DD-RSH-CAM predicts that the Mg_Si defect in alpha-quartz silica (space group P3_221) (remark: this charge state isn't settled) has a closest magnesium–oxygen distance, charge state +3 of 1.92 angstrom, a Mg dopant offset from the lattice site at q = +3 of 2.25 angstrom, a closest magnesium–oxygen distance, charge state +1 of 1.78 angstrom, a Mg dopant offset from the lattice site at q = +1 of 0.18 angstrom, a closest magnesium–oxygen distance, charge state -1 of 1.82 angstrom and a Mg dopant offset from the lattice site at q = -1 of 0.39 angstrom.